PtReS4 in #12 | r2SCAN+rVV10 | mean distance d_avg of the 6 nearest atoms from the Re site 2.388 Å
In3Al2N4As in #44 | PET-OMat-S (machine-learned potential) | Debye temperature from elastic constants 397.0 K
AgIn2Bi in #160 | DFT (r2SCAN) | cell volume per atom 27.1 Å³/atom
iron(II) pyrophosphate in #12 | hybrid DFT (HSE06) | largest local magnetic moment (spin contribution) 3.726 Bohr magnetons